Calculated properties

Neutral antisite Zr on the Mo sublattice (Zr_Mo) in HfZrMoN3 (P63mc, #186) (pure-element reservoirs, 48-atom supercell) was studied in r2SCAN, where its formation energy E_f equals -4.51 eV.
P substituting for O (P_O) in delafossite CuAlO2 (R-3m, #166) (1/14 substitution) was studied in r2SCAN, where its lattice parameter a equals 2.889 angstrom, its cell length c equals 17.39 angstrom, its mean dopant-site bond length (CN = 4) equals 2.236 angstrom and its relative change in mean atomic volume equals 5.866 %.
Ag substituting for Pd (Ag_Pd) (4-fold site) in MgLa2Pd3As4 (C222, #21) (1/9 substitution) was studied in r2SCAN, where its lattice parameter a equals 6.252 angstrom, its b lattice parameter equals 6.266 angstrom, its cell length c equals 10.52 angstrom, its mean dopant-site bond length (CN = 4) equals 2.717 angstrom and its relative change in mean atomic volume equals 1.330 %.
BaSrGa2Al2 (P4mm, #99) was studied in HISS+SOC, where its DOS within ~0.4 eV of EF equals 0.206 states/eV per atom.
Within HSE06, the (010) surface plane of CrIrNi (P21/m, #11) (slab thickness = 6.2 Å) is found to have a theoretical band gap of 0.00 eV.
Neutral interstitial Li (Li_i) in TiSi3TaC5 (P3m1, #156) (40-atom supercell) was studied in SOGGA11, where its DOS within ~0.4 eV of EF equals 0.198 states/eV per atom.
The (110) surface plane of AgAuSn (F-43m, #216) (slab thickness = 11.3 Å) was studied in HSE06, where its theoretical band gap equals 0.00 eV.
Within HSE03, a (11-20) film of LiSn3BiTe5 (about 9 Å thick (on the ordered crystal's own axes), with Pb for the outermost Sn) is found to have a theoretical lowest direct bandgap of 0.812 eV.
The (110) surface plane of BaAgInP2 (C2/m, #12) (slab thickness = 8.1 Å) was studied in vdW-DF-C09, where its IP equals 3.25 eV.
Within PBEsol, the (110) surface of SrHN (I4mm) (7.9 Å film) (remark: doubtful: the cell's symmetry or starting geometry may have kept it from a lower structure) is found to have a surface formation energy of 0.26 J/m².
Within r2SCAN, vanadium substituting for Ge in Hf2Ge (I4/mcm, #140) (1/8 substitution) is found to have a DOS within ~0.4 eV of EF of 0.667 states/eV per atom.
LiLuSTe (P3m1, #156) was studied in r2SCAN, where its mean atomic volume equals 25.6 A^3/atom.
Within HSE06, ZnHgGe2P3As (P1) is found to have an orientationally averaged effective hole mass (harmonic average) of 0.205 m_e and a ΔE_mix vs. C2 Hg2Ge2P3As and C2 Zn2Ge2P3As of 4.798 meV per atom.
A neutral Sb vacancy (V_Sb) (3-fold site) in a sheet of Sb2AsS2 (pure-element reservoirs, 30-atom supercell) was studied in MACE-MPA-0 (machine-learned potential), where its formation energy E_f equals 1.28 eV.
Within PBEsol, neutral antisite Cr on the Ga sublattice (Cr_Ga) in NbCr4Ga (F-43m, #216) (pure-element reservoirs, 24-atom supercell) is found to have a formation energy E_f of 1.01 eV.
Within HSE06, the (110) surface plane of TiRu3Al2 (P4/mmm, #123) (slab thickness = 8.5 Å) is found to have an electron work function of 4.66 eV.